First-principles data

Mo$_{2}$SeTe$_{3}$ (space group P3m1, trigonal), point defect Vac$_{\mathrm{Mo}}$[0] (next to 3 Se and 3 Te), simulation box of 24 atoms by rev-vdW-DF2 → mean outward shift of the defect site's first shell of neighbours -0.037 Å, largest shift of a host atom 0.110 Å
MoSi$_{4}$C$_{5}$ (space group P3m1, trigonal), point defect Vac$_{\mathrm{Mo}}$[0], simulation box of 40 atoms by r²SCAN → mean outward shift of the defect site's first shell of neighbours 0.126 Å, largest shift of a host atom 0.157 Å
Cu$_{3}$Al intermetallic (space group P4/mmm, tetragonal), point defect Cu$_{\mathrm{Al}}$[0], simulation box of 32 atoms by GGA-PBE → mean outward shift of the defect site's first shell of neighbours -0.008 Å, largest shift of a host atom 0.016 Å
Li3Au (space group Fm-3m), neutral Au-on-Li antisite (next to 4 Au and 4 Li), 32-atom cell by GGA-PBEsol → mean outward shift of the defect site's first shell of neighbours 0.036 Å, largest shift of a host atom 0.091 Å
Ti$_{2}$Pt$_{2}$GeSi (space group R3m, rhombohedral), point defect Vac$_{\mathrm{Ti}}$[0] (site 1 of 2), simulation box of 24 atoms by GGA-PBEsol → mean outward shift of the defect site's first shell of neighbours 0.011 Å, largest shift of a host atom 0.045 Å
RuGa3 (space group P42/mnm), neutral Ru vacancy, 32-atom cell by DFT-LDA → mean outward shift of the defect site's first shell of neighbours -0.089 Å, largest shift of a host atom 0.126 Å
V$_{4}$C$_{3}$N (space group Pm-3m, cubic), point defect Va$_{\mathrm{C}}$[0], simulation box of 32 atoms by GGA-PBEsol → mean outward shift of the defect site's first shell of neighbours 0.122 Å, largest shift of a host atom 0.123 Å
indium aluminum oxide In$_{3}$AlO$_{6}$ (space group R3, rhombohedral), point defect Vac$_{\mathrm{In}}$[0] (site 3 of 3), simulation box of 40 atoms by GGA-PBE → mean outward shift of the defect site's first shell of neighbours 0.171 Å, largest shift of a host atom 0.213 Å
cesium rubidium iodide CsRbI$_{2}$ (space group R-3m, rhombohedral), point defect Vac$_{\mathrm{Rb}}$[0], simulation box of 28 atoms by GGA-PBE → mean outward shift of the defect site's first shell of neighbours 0.259 Å, largest shift of a host atom 0.276 Å
scandium gold germanide ScAuGe (space group P6$_{3}$mc, hexagonal), point defect Vac$_{\mathrm{Sc}}$[0], simulation box of 36 atoms by r²SCAN → mean outward shift of the defect site's first shell of neighbours -0.050 Å, largest shift of a host atom 0.157 Å
Nb2InC MAX phase (space group P63/mmc), neutral In vacancy, 32-atom cell by GGA-PBE → mean outward shift of the defect site's first shell of neighbours -0.007 Å, largest shift of a host atom 0.077 Å
antifluorite K2Se (space group Fm-3m), neutral Se vacancy, 24-atom cell by DFT-LDA → mean outward shift of the defect site's first shell of neighbours 0.079 Å, largest shift of a host atom 0.079 Å
Nb6AlGa (space group Pm-3), neutral Al-on-Ga antisite, 32-atom cell by r²SCAN → mean outward shift of the defect site's first shell of neighbours 0.002 Å, largest shift of a host atom 0.003 Å
TaSi2 (space group P3112), neutral Ta vacancy, 27-atom cell by GGA-PBE → mean outward shift of the defect site's first shell of neighbours -0.076 Å, largest shift of a host atom 0.171 Å
SnSi$_{4}$C$_{5}$ (space group R3m, rhombohedral), point defect Sn$_{\mathrm{Si}}$[0] (site 3 of 4), simulation box of 40 atoms by GGA-PBEsol → mean outward shift of the defect site's first shell of neighbours 0.176 Å, largest shift of a host atom 0.207 Å
iron chromium oxide FeCr$_{2}$O$_{4}$ (space group Fd-3m, cubic), point defect Fe$_{\mathrm{Cr}}$[0], simulation box of 28 atoms by GGA-PBE → mean outward shift of the defect site's first shell of neighbours 0.069 Å, largest shift of a host atom 0.077 Å